formula; symmetry; case; theory; remark; defect formation energy [eV]
monoclinic WMo2S6; Cm; V_Mo^{0} defect, 36-atom cell, from the pure elements; r2SCAN+D3(BJ); -; 7.28
monoclinic TaSi7C8; Cm; Si_C^{0} defect (site 2 of 8), 32-atom cell, from the pure elements; MS0; doubtful: it includes the strain energy of another functional's geometry; 4.01
tetragonal Mo2RhPt; P4/mmm; V_Mo^{0} defect, 32-atom cell, from the pure elements; DFT-r2SCAN; -; 2.16
trigonal Ti4Si2CN; P-3m1; V_N^{0} defect, 32-atom cell, from the pure elements; r2SCAN+D3(BJ); doubtful; 4.65
trigonal Ni3Au3InSn5; P3m1; V_Au^{0} defect (site 1 of 3), 36-atom cell, from the pure elements; DFT-PBEsol; -; 1.23
trigonal Hf2CoCu3Al2; P3m1; V_Al^{0} defect (next to 3 Co and 3 Cu), 32-atom cell, from the pure elements; DFT-PBEsol; -; 3.47
rhombohedral InGa6P7; R3m; V_Ga^{0} defect (site 6 of 6), 42-atom cell, from the pure elements; DFT-HSE06; doubtful: it includes the strain energy of another functional's geometry; 5.35
triclinic Ga5PAs2Sb2; P1; Li_i^{0} defect, 30-atom cell, from the pure elements; DFT-HSE06; doubtful: it includes the strain energy of another functional's geometry; 0.42
tetragonal Rh2CoAl3; P4/mmm; V_Al^{0} defect (14-fold site), 24-atom cell, from the pure elements; DFT (LDA); -; 3.17
monoclinic Al8PAs5Sb2; Cm; V_Al^{0} defect (site 3 of 8), 32-atom cell, from the pure elements; DFT-PBEsol; doubtful; 3.91
tetragonal RbKMgH4; I4mm; V_Mg^{0} defect, 63-atom cell, from the pure elements; PET-OMat-S+D3(BJ) (machine-learned potential); -; 4.46
C15 ZrCr2; Fd-3m; neutral Cr vacancy, 24-atom cell, Cr-rich; LAK; doubtful: it includes the strain energy of another functional's geometry; 3.07